Simulation summary

A (0 1 0) slab of V3C2 (#63) (film thickness 4.6 Å) was studied in r2SCAN, where its electron work function equals 4.70 eV.
A neutral H interstitial in Pd2AuTe6 (P-31m) (27-atom cell) was studied in SOGGA11 (remark: doubtful: the cells may differ in a second way, such as a distortion that only some of them made, so their differences needn't come from the stated change), where its average DOS within approximately ±0.4 eV of the Fermi level equals 0.501 states/eV per atom.
V2Zn3HgGa2 (#69) was studied in r2SCAN+SOC, where its average DOS within approximately ±0.4 eV of the Fermi level equals 0.378 states/eV per atom and its excess enthalpy over a mechanical mixture of P4/mmm VZn2Ga and P4/mmm VHg2Ga equals 28.42 meV per atom.
Mg6S4TeSe (#1) was studied in vdW-DF3-opt2 (remark: doubtful: it includes the strain energy of another functional's geometry), where its ΔH_f equals -1.39 eV/atom.